DFT results

| crystal | space group | case | theory | remark | result |
|---|---|---|---|---|---|
| AgSe (silver selenide) | C2/m, monoclinic | - | r²SCAN | - | N(E) within ~0.4 eV of E<sub>F</sub> 0.368 states/eV per atom |
| intermetallic Zn<sub>3</sub>Y<sub>2</sub>Mn | P4/mmm, tetragonal | - | LDA | - | N(E) within ~0.4 eV of E<sub>F</sub> 0.819 states/eV per atom; spin polarization near the Fermi level -16.42 %; highest spin moment of any atom 3.715 μ_B |
| intermetallic AuPbBi | F-43m, cubic | - | WC | doubtful | N(E) within ~0.4 eV of E<sub>F</sub> 0.394 states/eV per atom |
| intermetallic NbMoRuNi | P-1, triclinic | - | GGA-PBEsol | - | N(E) within ~0.4 eV of E<sub>F</sub> 0.796 states/eV per atom |
| MgPt<sub>3</sub>S<sub>8</sub> (magnesium platinum sulfide) | R-3m, rhombohedral | - | HSE06+D3(BJ) | - | N(E) within ~0.4 eV of E<sub>F</sub> 0.224 states/eV per atom; elastic stiffness c11 155.5 GPa; elastic stiffness c12 62.19 GPa; elastic stiffness c13 29.18 GPa; elastic stiffness c33 115.1 GPa; elastic stiffness c44 -8.15 GPa |
| RuIrNi<sub>2</sub>Si<sub>8</sub> (ruthenium iridium nickel silicide) | P4/mmm, tetragonal | - | mBEEF | - | N(E) within ~0.4 eV of E<sub>F</sub> 0.275 states/eV per atom |
| intermetallic FeCo<sub>2</sub>Ir<sub>6</sub> | P-31m, trigonal | - | r²SCAN | not the ground state | N(E) within ~0.4 eV of E<sub>F</sub> 0.950 states/eV per atom; spin polarization near the Fermi level -10.09 %; frequency of the highest optical mode at Γ in the computed cell 280.6 cm^-1; highest spin moment of any atom 3.125 μ_B; enthalpy of mixing ΔH<sub>mix</sub> from the P-3m1 end members FeIr<sub>2</sub> and CoIr<sub>2</sub> -13.44 meV atom⁻¹ |
| Ga | R-3m, rhombohedral | at 1 GPa | GGA-PBEsol | - | N(E) within ~0.4 eV of E<sub>F</sub> 0.268 states/eV per atom |
| Sn<sub>3</sub>Te<sub>5</sub>Se | R3, rhombohedral | - | rVV10 | - | N(E) within ~0.4 eV of E<sub>F</sub> 0.613 states/eV per atom; frequency of the highest optical mode at Γ in the computed cell 138.2 cm^-1; enthalpy of mixing ΔH<sub>mix</sub> from the P-3m1 end members SnSe<sub>2</sub> and SnTe<sub>2</sub> 8.155 meV atom⁻¹ |
| intermetallic CuIr<sub>3</sub> | Cmmm, orthorhombic | - | HSE | - | N(E) within ~0.4 eV of E<sub>F</sub> 0.951 states/eV per atom; frequency of the highest optical mode at Γ in the computed cell 223.3 cm^-1 |
| Sr8RuIr3 | Pm-3m | +2% uniaxial strain along [111], other dimensions held | HSE | - | N(E) within ~0.4 eV of E<sub>F</sub> 0.607 states/eV per atom; ΔE vs. the undeformed cell 1.643 meV atom⁻¹; tension-positive uniaxial stress 0.842 GPa |
| Ta2CSeTe | Cm | - | rVV10 | - | N(E) within ~0.4 eV of E<sub>F</sub> 0.227 states/eV per atom |